PET-OMat-S (machine-learned potential) run on Au1 Pd3 Sn2 (P-3m1), +2% uniaxial strain along [1-100], other dimensions held finished: E(ε) − E(0) = 3.256 meV atom⁻¹, longitudinal stress in uniaxial tension (+) or compression (−) = 2.863 GPa
bond-order (force field) run on ordered CdTe0.75Se0.25 (P-43m), +1.8% shear strain between [001] and [110] finished: E(ε) − E(0) = 0.712 meV atom⁻¹, shear stress component = 0.393 GPa
GGA-PBE run on ordered InGa0.5Al0.5O3 (Cm), -0.8% uniaxial strain along [010] finished: E(ε) − E(0) = 0.498 meV atom⁻¹, longitudinal stress in uniaxial tension (+) or compression (−) = -1.486 GPa
PET-OMAD-S (machine-learned potential) run on O5 S1 Ti1 (Pnma), -0.8% biaxial strain in the (100) plane finished: E(ε) − E(0) = 0.927 meV atom⁻¹, average in-plane stress (tensile positive) = -1.372 GPa
GFN1-xTB (tight binding) run on SnGeSi4N8 (Pm), -1.5% biaxial strain in the (001) plane finished: E(ε) − E(0) = 4.618 meV atom⁻¹, average in-plane stress (tensile positive) = -4.239 GPa
SevenNet-l3i5 (machine-learned potential) run on ordered AlTa0.5Nb0.5O4 (Cm), -4.5% uniaxial strain along [010] finished: E(ε) − E(0) = 19.60 meV atom⁻¹, longitudinal stress in uniaxial tension (+) or compression (−) = -11.37 GPa
PET-OMat-S (machine-learned potential) run on ordered InP0.25As0.25Sb0.5 (I-4), +1.5% biaxial strain in the (001) plane finished: E(ε) − E(0) = 2.671 meV atom⁻¹, average in-plane stress (tensile positive) = 0.871 GPa
MACE-MPA-0 (machine-learned potential) run on PbCd5S2Se4 (Cm), -0.75% uniaxial strain along [010] finished: E(ε) − E(0) = 0.172 meV atom⁻¹, longitudinal stress in uniaxial tension (+) or compression (−) = -0.241 GPa